Calculated properties

1. tetragonal Ni2CuIn4 (I4/mmm): AM05 heat of formation 0.0 eV atom⁻¹
2. orthorhombic TiCu2 (Cmcm): OFR2 (remark: doubtful: it includes the strain energy of another functional's geometry) heat of formation -0.1 eV atom⁻¹
3. tetragonal NbNiGe (I4/mmm): PET-OMat-S (machine-learned potential) heat of formation -0.4 eV atom⁻¹
4. rhombohedral GaAl7N4As4 (R3m): hybrid DFT (HSE06) heat of formation -0.5 eV atom⁻¹
5. tetragonal SrCaLa2Au (P4/mmm): SG4 heat of formation -0.1 eV atom⁻¹
6. rhombohedral WMoO4 (R3m): r2SCAN+rVV10 heat of formation -2.1 eV atom⁻¹
7. monoclinic InGaAl2Sb3As (Cm): WC (remark: doubtful: it includes the strain energy of another functional's geometry) heat of formation 0.0 eV atom⁻¹
8. WC-type ZrSe: AM05 heat of formation -1.4 eV atom⁻¹